At the DFT-PBEsol level, the lutetium dysprosium oxide LuDyO₄ (space group Cm) shows an average of the 7 shortest interatomic distances from the Dy site of 2.309 angstrom.